First-principles data

crystal  case  functional  remark  quadrupole coupling C_Q of ¹⁷O [MHz]
low-density a-InGaZnO4 (ρ = 4.75 g/cm³)  O atom (bonded to 1 Ga and 2 Zn; 3.34 Å from the defect) at an O vacancy holding two H (charge +2; as one H on metal and a hydroxyl; the missing O was bonded to 1 In and 3 Zn; nearest metals Zn at 1.9 Å, In at 1.9 Å, Zn at 2.0 Å, Zn at 3.1 Å and Zn at 3.2 Å)  HSE06 on r2SCAN geometries  such values missed their lab check; a learned potential made the glass  4.99
amorphous indium gallium zinc oxide with an atomic ratio of In:Ga:Zn = 5:1:6  O atom (bonded to 2 In and 1 Zn; 2.03 Å from the defect) at interstitial H (charge -1; as a hydroxyl; nearest metals Zn at 2.4 Å, Ga at 2.5 Å, Zn at 2.6 Å, In at 2.8 Å and In at 3.0 Å)  HSE06 on r2SCAN geometries  such values missed their lab check; a learned potential made the glass; it may ionize in a larger cell; metals trap two of the electrons, and in HSE06 such forms are almost never as stable as charge +1  4.22